First-principles data

We ran a mean-field microkinetic model on r2SCAN+rVV10//rev-vdW-DF2 (worse than guessing on published processes) on thermal ALD of NiSi on Ni/Si-terminated NiSi(111) from Ni(CH2CHCH2)2, then SiHCl3, then H2 (doses: 10 Pa for 2 s then 100 Pa for 10 s then 100 Pa for 10 s, with 5 s purges) (remark: this model missed its lab check; growth from the precursor alone may be false; the model has no sink for the precursor's carbon, so any that stays limits growth; self-limited growth, off the film's composition, with solid C favoured; not yet steady) and found that its net growth per cycle of nickel at a deposition temperature of 300 °C is 0.42 atoms/nm² and its net growth per cycle of silicon at a deposition temperature of 300 °C is 0.00 atoms/nm².